Calculated properties

Within transition-state theory on RPBE//r2SCAN+rVV10, the reaction O-SiH2(NMe2)* + H2O → O-SiH2(OH)* + HNMe2 (co-reactant's ligand exchange; following O-H* + SiH2(NMe2)2 → O-SiH2(NMe2)* + HNMe2; the grafted Si is bonded to one O of the surface) on OH-terminated α-cristobalite SiO₂(101) with 4.9 OH nm⁻² as single silanols (simulation cell of area 1.63 nm²) (remark: r2SCAN+rVV10 missed its lab check on barriers) is found to have a log10 of the rate of crossing the barrier in s⁻¹ (from the gas at 1 Torr, per free site, 100 °C) of -6.2, a log10 of the rate of crossing the barrier in s⁻¹ (from the gas at 1 Torr, per free site, 200 °C) of -4.7, a log10 of the rate of crossing the barrier in s⁻¹ (from the gas at 1 Torr, per free site, 300 °C) of -3.8, a log10 of the rate of crossing the barrier in s⁻¹ (from the gas at 1 Torr, per free site, 400 °C) of -3.1, a log10 of the rate constant of crossing the barrier in s⁻¹ (from the adsorbed state, 100 °C) of 0.6 and a log10 of the rate constant of crossing the barrier in s⁻¹ (from the adsorbed state, 200 °C) of 2.8.